Ca3MgFe2(CO3)6 (P-1), neutral Fe vacancy | r²SCAN+U | ΔM_tot per vacancy: 4 μB
strontium iridium oxide Sr2IrO4 (I4_1/acd, No. 142), neutral V_O | r2SCAN | ΔM_tot per vacancy: 0.23 μB
Sr3MgSi2O8 (C2/c, No. 15), neutral V_Si | r2SCAN | ΔM_tot per vacancy: 0.00 μB
Cu2CdSiTeS3 (Cm, No. 8), neutral V_Te | r2SCAN | ΔM_tot per vacancy: 0.00 μB
indium tin oxide InSnO2 (R-3m, No. 166), neutral V_Sn | r2SCAN | ΔM_tot per vacancy: 0.00 μB
scandium molybdenum oxide Sc6MoO12 (R-3, No. 148), neutral V_O | r2SCAN | ΔM_tot per vacancy: 2 μB
GaAl2N3 (Cmc21), neutral N vacancy | r2SCAN | ΔM_tot per vacancy: 1 μB
Ni5ZrO4(BO3)2 (Pmc21), neutral Ni vacancy | r²SCAN+U | ΔM_tot per vacancy: 0.00 μB
calcium molybdenum oxide Ca3Mo2O7 (Cmc2_1, No. 36), neutral V_O | r2SCAN | ΔM_tot per vacancy: 0.00 μB
calcite-type AlBO3 (R-3c), neutral Al vacancy | r²SCAN+rVV10 | ΔM_tot per vacancy: 3 μB
Er2AlTe (Cmcm), neutral Al vacancy | r2SCAN (remark: 4f moments left out) | ΔM_tot per vacancy: 0.00 μB
barium strontium titanium oxide BaSr3Ti4O12 (P4/mmm, No. 123), neutral V_O | r2SCAN | ΔM_tot per vacancy: 0.00 μB